Computed values

With r2SCAN+rVV10, we obtain for Cu1 Na1 S1 (#63) a magnetization M of 0.00 μ_B/atom.
Calculations on Be1 Fe1 Hf2 (#225) with r²SCAN yield a magnetization M of 0.10 μ_B/atom.
Calculations on sodium trichloride (NaCl3) (#63) with r²SCAN yield a magnetization M of 0.00 μ_B/atom.
Calculations on strontium metaniobate (SrNb2O6) (#162) with r²SCAN yield a magnetization M of 0.00 μ_B/atom.
Calculations on iridium disulfide (IrS2) (#227) with r²SCAN yield a magnetization M of 0.00 μ_B/atom.
With HSEsol, we obtain for lithium aluminum disulfide (LiAlS2) (#115) a magnetization M of 0.00 μ_B/atom.
With r2SCAN+rVV10, we obtain for Au3 Se2 Tl1 (#166) a magnetization M of 0.00 μ_B/atom.
With r²SCAN, we obtain for Al2 Ni3 Zn1 (#164) a magnetization M of 0.00 μ_B/atom.
With r²SCAN, we obtain for O′3-Na3Ni2SbO6 a magnetization M of 0.00 μ_B/atom.
Calculations on Au2 Gd6 Ir1 (#189) with r²SCAN yield a magnetization M of 5.37 μ_B/atom.
With r2SCAN+U+rVV10, we obtain for Cl3 Co1 Li1 (#161) a magnetization M of 0.00 μ_B/atom.
With r2SCAN+rVV10, we obtain for LiH2PO4 (C2) a magnetization M of 0.00 μ_B/atom.
Calculations on Au1 Ba1 Ca1 Cl2 F3 (#67) with r²SCAN yield a magnetization M of 0.00 μ_B/atom.
Calculations on rhenium oxytrichloride (ReOCl3) (#136) with r²SCAN (remark: the magnetic order is undecided) yield a magnetization M of 0.06 μ_B/atom.
With r2SCAN+rVV10, we obtain for (H3O)UO2(PO4)·3H2O (#4) a magnetization M of 0.00 μ_B/atom.
With optB86b-vdW, we obtain for Pa2 Ti1 (#164) a magnetization M of 0.00 μ_B/atom.
With r²SCAN, we obtain for Cr1 Ge1 Zr1 (#129) a magnetization M of 0.00 μ_B/atom.
With r²SCAN, we obtain for F6 Ir1 Mn1 (#148) a magnetization M of 0.50 μ_B/atom.
With GGA-PBE, we obtain for Co5 Na1 O8 (#216) a magnetization M of 0.29 μ_B/atom.
With r²SCAN, we obtain for As2 Cr1 O7 (#1) (remark: the magnetic order is undecided) a magnetization M of 0.20 μ_B/atom.
Calculations on TiNi2Cd (Fm-3m) with r²SCAN yield a magnetization M of 0.00 μ_B/atom.
With GGA-PBE, we obtain for Li2 Ra1 Te2 (#139) a magnetization M of 0.00 μ_B/atom.
With r²SCAN, we obtain for Al1 F6 Li1 Na2 (#148) a magnetization M of 0.00 μ_B/atom.
Calculations on Co2Al3V5O20 (Cmcm) with r2SCANh yield a magnetization M of 0.00 μ_B/atom.